Calculated properties

KH(100)/MgSe(100) stack, coincidence cell 2 | r²SCAN+rVV10 | work per unit area to separate the interface into two free surfaces 0.349 J/m^2 | shortest interatomic distance across the interface 1.89 angstrom | dipole-induced potential shift at the interface -1.30 eV